DFT results

Calculations on a (2 1 1) slab of tetragonal BaSrAlTaO6 (P4/nmm) with r²SCAN yield a surface energy of 1.3 J/m2.

Calculations on monoclinic K2Na2Bi2Si2O7(CO3)2 (C2) with HSE06 yield a calculated energy gap of 4.8 eV.

With G₀W₀@r2SCAN (with r2SCAN's spin-orbit coupling added), we obtain for monoclinic CaGa2Se4 (C2/m) a calculated minimum direct band gap (G0W0+SOC) of 2.67 eV and a lowest direct bandgap relative to the fundamental bandgap (one-shot GW with spin-orbit interaction) of 0.00 eV.

Calculations on a (0 0 1) slab of orthorhombic Na2LiAgP2O7 (C2221) with r2SCAN+rVV10 yield an ionization potential (semilocal DFT) of 5.74 eV and an E_vac − E_CBM (semilocal DFT) of 2.35 eV.

With r²SCAN, we obtain for rhombohedral KIr2O3(OH) (R-3m) a calculated min. direct gap of 0.76 eV.

With HSE06, we obtain for tetragonal Zn5Re2N8 (P-4) a magnetization M of 0.0 μB/atom.

With r²SCAN, we obtain for triclinic LiAg3Mg4Zn4Al4O16 (P1) a magnetization M of 0.0 μB/atom.

With r²SCAN, we obtain for Cu5Si (P-62m) a K_0 of 167 GPa.

With HSE06, we obtain for orthorhombic Na3BeZn2P3 (Cmcm) a calculated min. direct gap of 2.31 eV.

With r²SCAN, we obtain for a (2-1-11) slab of trigonal AgTi3S6 (P-31m) a surface energy of 0.4 J/m2.

Calculations on monoclinic Li2Mg2HfO5 (C2/m) with r²SCAN yield an atomic volume of 10 A^3/atom.

Calculations on a (10-11) slab of hexagonal Ni2BiTe (P-6m2) (slab: large) with r²SCAN yield a ΔE_F* (r2SCAN) of 0.33 eV.

With r²SCAN, we obtain for a (4 1 1) slab of cubic Y4Rh3 (I-43d) a surface energy of 1.3 J/m2.

With HSE06, we obtain for La6MoO12 (R-3) an E_f of -3.3 eV per atom.

With r2SCAN+rVV10, we obtain for hexagonal Ba2La3Pt3 (P63/mcm) a density of 9.00 g/cc, an atomisation energy per atom of 5.19 eV per atom and an electronic DOS g(E_F) of 0.733 per eV per atom.

Calculations on tetragonal NdFeSi (P4/nmm) with r2SCAN+rVV10 (remark: 4f moments left out) yield a magnetization M of 0.0 μB/atom. Experimentally, it has a saturation moment per atom of 0.467 μB (PbFCl type).